Simulation summary

r-BN (+1.5% shear strain between [1-100] and [11-20]) was studied in DFT-HSE06, where its electron effective mass equals 0.48 m_e. Zr$_2$SnS$_6$ (P$\bar{3}$m1, trigonal) (-1.2% biaxial strain in the (0001) plane) was studied in HSE06+D3, where its electron effective mass equals 0.56 m_e.